Simulation summary

## MgSb2 (Immm), (103) surface
r2SCAN+rVV10 results
E_surf: 0.42 J m⁻²

## MoAlGe (P3212, no. 153), (11-22) facet
r²SCAN results
E_surf: 2.09 J m⁻²

## Pb15CdTe16 (Im-3m, no. 229), (100) facet
r²SCAN results
remark: may be polar
E_surf: 0.28 J m⁻²

## La3Ga4 (R-3, no. 148), (41-50) facet
r²SCAN results
E_surf: 0.90 J m⁻²

## AgPd5Se8 (F-43m, no. 216), (311) facet
r²SCAN results
E_surf: 0.56 J m⁻²

## Ga3AlN4 (Cm), (11-1) surface
r²SCAN results
E_surf: 2.01 J m⁻²

## AgMgCl3 (R-3, no. 148), (0001) facet
r2SCAN+rVV10 results
E_surf: 0.15 J m⁻²

## SnTe5 (P-3m1), (01-12) surface
r2SCAN+rVV10 results
E_surf: 0.32 J m⁻²

## Pd3Bi2As (Cmc21), (110) surface
r²SCAN results
E_surf: 0.69 J m⁻²

## Pt7SnSi2 (I4/mmm, no. 139), (105) facet
r²SCAN results
E_surf: 1.61 J m⁻²

## CuAlGeTe4 (I-4, no. 82), (211) facet
r2SCAN+rVV10 results
E_surf: 0.54 J m⁻²

## HfIr (P21/m, no. 11), (001) facet
r²SCAN results
E_surf: 1.76 J m⁻²

## ThMn2Co3 (P6/mmm, no. 191), (20-21) facet
r²SCAN results
E_surf: 1.81 J m⁻²

## V4Al5 (C2/m, no. 12), (310) facet
r²SCAN results
E_surf: 1.75 J m⁻²

## Ta6Mo5Fe (Immm, no. 71), (011) facet
r²SCAN results
E_surf: 3.17 J m⁻²

## V2Mo2C3 (C2/m, no. 12), (201) facet
r²SCAN results
E_surf: 2.31 J m⁻²

## aluminium monoselenide (R3m, no. 160), (11-20) facet
r²SCAN results
E_surf: 0.73 J m⁻²

## La3AlO6 (Cmc21, no. 36), (221) facet
r2SCAN+rVV10 results
remark: may be polar
E_surf: 1.19 J m⁻²

## Sc3CuSi2 (Pnma, no. 62), (102) facet
r2SCAN+rVV10 results
E_surf: 1.71 J m⁻²

## Mg2Rh3Zn (Cmmm), (010) surface
r²SCAN results
E_surf: 1.72 J m⁻²

## SrCa3Ni4(SO4)8 (C2, no. 5), (11-1) facet
r2SCAN+U results
E_surf: 0.62 J m⁻²

## Hf3IrCu2 (P-3m1, no. 164), (10-11) facet
r²SCAN results
E_surf: 1.94 J m⁻²

## rocksalt yttrium monoantimonide, (100) facet
r²SCAN results
E_surf: 0.60 J m⁻²

## NiZnGa (P42/mmc, no. 131), (112) facet, no spin
r²SCAN results
E_surf: 1.43 J m⁻²

## Ba8Sr7Bi8In8RhO48 (P1, no. 1), (1-11) facet
r²SCAN results
E_surf: 0.93 J m⁻²

## tungsten hemiboride (I4/mcm, no. 140), (211) facet
r²SCAN results
E_surf: 3.28 J m⁻²

## Pd5Si (C2/m), (20-1) surface
r²SCAN results
E_surf: 1.57 J m⁻²

## MgAgAl (Amm2), (110) surface
r²SCAN results
E_surf: 0.98 J m⁻²

## W2Si (Fddd, no. 70), (100) facet
PBEsol results
E_surf: 2.84 J m⁻²

## K2SnSe3 (P21/c, no. 14), (11-1) facet
r²SCAN results
E_surf: 0.25 J m⁻²

## Fe2Co2Al (I4/mmm), (116) surface
r²SCAN results
E_surf: 2.62 J m⁻²

## CuCrAs2Se6 (C2), (001) surface
r2SCAN+rVV10 results
E_surf: 0.16 J m⁻²